Task: estimate the PBE result for a (110)-oriented surface of Sn2NiSr (#63) (nonmagnetic calculation).
Answer: E_vac − EF 3.10 eV

Q: What does PBE give for a (103)-oriented surface of Ir2SiB2 (#139)?
A: The E_vac − EF is 5.04 eV.

Task: estimate the r2SCAN+rVV10 result for the (001) surface of Th2SbN2 (I4/mmm).
Answer: E_vac − EF 5.23 eV

Task: estimate the r2SCAN result for the (102) surface of Ni2Si (Pnma) (no spin).
Answer: E_vac − EF 4.68 eV
Experiment gives Ni2Si (Pnma) a work function of 4.94 eV.

Task: estimate the PBE result for a (110)-oriented surface of AuLi2Ge (#216).
Answer: E_vac − EF 4.00 eV

Q: What does PBE give for a (111)-oriented surface of Ir2Ba (#227)?
A: The E_vac − EF is 2.06 eV.

Q: What does PBE give for the (10-10) surface of hcp Rh (P63/mmc)?
A: The E_vac − EF is 5.07 eV.
In experiments on Rh (Fm-3m), the work function is 4.98 eV (thermionic emission).

Task: estimate the r2SCAN result for a (10-10)-oriented surface of Au3P2 (#166).
Answer: E_vac − EF 5.33 eV

Q: What does PBE give for a (110)-oriented surface of B2 AlRh?
A: The E_vac − EF is 4.86 eV.

Q: What does PBE give for the (10-12) surface of YAl2Ge2 (P-3m1)?
A: The E_vac − EF is 4.16 eV.

Task: estimate the r2SCAN result for a (01-12)-oriented surface of Al2YSi2 (#164).
Answer: E_vac − EF 4.27 eV

Q: What does r2SCAN give for a (110)-oriented surface of cubic ReO3?
A: The E_vac − EF is 6.42 eV.
In the lab, ReO3 (Pm-3m) shows a work function of 6.75 eV (film, polycrystalline).

Task: estimate the r2SCAN+rVV10 result for a (001)-oriented surface of PtLa (#51).
Answer: E_vac − EF 2.66 eV

Q: What does r2SCAN+rVV10 give for a (100)-oriented surface of CuAgO2 (#12)?
A: The E_vac − EF is 5.86 eV.

Q: What does r2SCAN give for the (010) surface of SmVB4 (Pbam)?
A: The E_vac − EF is 3.84 eV.

Q: What does r2SCAN give for a (210)-oriented surface of RhThGe (#62)?
A: The E_vac − EF is 3.32 eV.

Task: estimate the r2SCAN+rVV10 result for a (103)-oriented surface of Rh2BaSb2 (#139).
Answer: E_vac − EF 3.65 eV

Task: estimate the r2SCAN+rVV10 result for a (111)-oriented surface of Heusler PbPd2Y.
Answer: E_vac − EF 4.42 eV

Q: What does r2SCAN give for a (10-14)-oriented surface of Al4PtCaSi2 (#166)?
A: The E_vac − EF is 4.07 eV.

Q: What does PBE give for a (112)-oriented surface of Ni2CsS2 (#139)?
A: The E_vac − EF is 3.33 eV.

Task: estimate the r2SCAN result for a (11-20)-oriented surface of AlLaSi (#187).
Answer: E_vac − EF 3.86 eV

Task: estimate the PBE result for a (001)-oriented surface of In3La2Ba (#123).
Answer: E_vac − EF 1.87 eV

Q: What does PBE give for the (111) surface of AcIr2 (Fd-3m)?
A: The E_vac − EF is 2.72 eV.

Task: estimate the r2SCAN result for a (001)-oriented surface of Rh2AcGe2 (#139).
Answer: E_vac − EF 1.80 eV

Q: What does PBE give for a (111)-oriented surface of Be3Ni (#221) (nonmagnetic calculation)?
A: The E_vac − EF is 5.09 eV.

Q: What does r2SCAN give for a (001)-oriented surface of AgPd2Ca2 (#71)?
A: The E_vac − EF is 2.24 eV.

Q: What does PBE give for the (110) surface of CaAu (I41/amd)?
A: The E_vac − EF is 3.10 eV.

Q: What does PBE give for a (100)-oriented surface of Hg3Zr (#221)?
A: The E_vac − EF is 4.14 eV.

Task: estimate the r2SCAN result for a (103)-oriented surface of MnWB (#62).
Answer: E_vac − EF 4.41 eV

Task: estimate the r2SCAN result for the (110) surface of Nb4BeAs (P4/mcc).
Answer: E_vac − EF 3.73 eV

Task: estimate the PBE result for a (010)-oriented surface of In3La7Ba2O3 (#65).
Answer: E_vac − EF 2.26 eV

Q: What does PBE give for a (001)-oriented surface of Mg3Ca2BaSi3 (#129)?
A: The E_vac − EF is 1.65 eV.